| crystal | space group | case | functional | remark | result |
|---|---|---|---|---|---|
| PdPbCl6 | #166 | - | DFT-LDA | doubtful: it relaxed to a cell whose proportions differ from the given one's by over 8%; without LO-TO splitting | highest Γ-point phonon frequency 343 1/cm |
| Ba2Au3 | R-3m | - | r2SCAN meta-GGA | - | lattice constant a 4.811 Å; c-axis length 23.98 Å; crystallographic density Dx 8.970 g/cm3; ⟨dNN⟩ 3.140 Å |
| Ba4PbO5 | #87 | - | HSE06 hybrid DFT | - | formation enthalpy -2.22 eV per atom |
| MnFeZrGe2 | #119 | at 3 gigapascals | DFT (PBEsol) | - | magnetic moment 0.72 μ_B/atom |
| FePd8 | #139 | without spin polarization | MS1 | doubtful: it includes the strain energy of another functional's geometry | total energy with respect to the ferromagnetically initialised solution 1893 meV per Fe atom |
| In2Ga3Al2P7 | #160 | - | r2SCAN meta-GGA | doubtful | me* 0.38 mₑ |
| Lu4Co2NiZn | #166 | - | DFT (PBEsol) | - | bulk modulus K 103 GPa |
| In2Fe2SbTe3 | #44 | - | HSE06 hybrid DFT | - | theoretical band gap 0.00 eV |
| RuPt2Ni2Co5 | #99 | - | TM | doubtful: it includes the strain energy of another functional's geometry | formation enthalpy 0.12 eV per atom |
| Au2CuGe4 | #166 | - | PET-OMat-S (machine-learned potential) | without LO-TO splitting | highest Γ-point phonon frequency 216 1/cm |
| hexagonal yttrium(III) oxide | #164 | -1.2% axial strain in the [1-100] direction | HSE06 hybrid DFT | - | ⟨ε⊥⟩ 0.553 % |
| LaNiSb2 | #129 | - | HSE06 hybrid DFT | doubtful: it includes the strain energy of another functional's geometry | formation enthalpy -0.90 eV per atom |
| LaB2C | #166 | - | MACE-MPA-0 (machine-learned potential) | - | elastic stiffness c44 53.51 GPa; ν (Hill average) 0.270; aggregate compressional wave velocity VP 6.801 km/s; shear sound speed (polycrystalline) 3.820 km/s; elastic Debye temperature θD 541.0 K |
| ordered Mo0.5W0.5Al5 | #149 | - | AM05 | - | theoretical band gap 0.00 eV |
| VCd3 | Pm-3m | -1.5% uniaxial strain along [110] | DFT (PBEsol) | not the ground state; doubtful: the cells may be in different spin or electronic states, so their differences needn't come from the stated change | magnetic moment 0.00 μ_B/atom |
| 1T-vanadium(IV) telluride | #164 | -0.5% axial strain in the [0001] direction | rev-vdW-DF2 | - | σ (uniaxial, tension positive) -0.126 GPa |